Calculated properties

r2SCAN ΔSCF predicts that the point defect Va<sub>O</sub> in rhombohedral perovskite lanthanum aluminate (charge +2, atom: O with 2 Al at 1.77 to 1.89 Å and 4 La at 2.58 to 2.87 Å, 3.8 Å from the defect) (remark: such values missed their lab check) has an O 1s core-electron binding energy shift (ΔCEBE) relative to the pristine lattice of 0.67 eV, an O 1s BE shift due to initial-state effects, relative to the perfect lattice of 0.53 eV and a screening contribution to the O 1s binding-energy shift with respect to the pristine crystal of 0.14 eV.
LAK ΔSCF on r2SCAN geometries predicts that an O atom (of a hydroxyl; neighbours Ga at 1.87 Å (which has 3 O), In at 2.18 Å (5 O); H at 0.984 Å; 0.98 Å from the defect) at an O vacancy holding two H (charge +2; as one H on metal and a hydroxyl; the missing O was bonded to 3 In and 1 Ga; nearest metals Ga at 1.9 Å, In at 2.3 Å, In at 2.4 Å, In at 2.6 Å and In at 3.5 Å) in amorphous InGaZnO4 of low density (5.53 g/cm³) (remark: a learned potential made the glass; includes a lasting rearrangement of the glass; without the cell's charged background, about 0.2 eV higher per unit of positive charge) has an O 1s BE shift vs. mean O BE of the defect-free film of 1.53 eV.
HSE06 ΔSCF on r2SCAN geometries predicts that an O atom (neighbours Ga at 1.81 Å (which has 4 O), In at 2.08 Å (6 O), In at 2.24 Å (5 O); 3.18 Å from the defect) at interstitial H (charge -1; as H on metal; nearest metals In at 1.7 Å, In at 3.1 Å, In at 3.3 Å, Ga at 3.6 Å and Zn at 3.7 Å) in amorphous In-Ga-Zn oxide (In:Ga:Zn = 3:1:2) (remark: not checked against measurements; a learned potential made the glass; usually not the lowest form at this charge; without the cell's charged background, about 0.2 eV higher per unit of positive charge) has an O 1s BE shift vs. mean O BE of the defect-free film of -0.26 eV.
PBEsol ΔSCF on r2SCAN geometries predicts that an O atom (bonded to 2 Hf at 2.05 to 2.07 Å and 1 Ti at 2.13 Å; 2.4 Å from the defect's centre; 2.1 Å into the amorphous HfO2 from the electrode's outer plane) at interstitial O (1.5 Å into the amorphous HfO2 from the electrode's outer plane) in a stack of TiN(001)/a-HfO<sub>2</sub>/TiN(001) stack with 5.2 extra O atoms per nm² (remark: atoms' shifts narrowly missed their lab check; one small model of the interface; the stack has a lower, rebuilt form; includes a wider rearrangement of the stack; atoms move off their sites) has an O 1s core-level shift relative to the same atom in the defect-free structure of -0.49 eV, an O 1s core-level shift in the initial-state approximation, with respect to the same atom in the absence of the defect of -0.69 eV and a contribution of final-state screening to the oxygen 1s XPS shift compared with the same atom without the defect of 0.20 eV.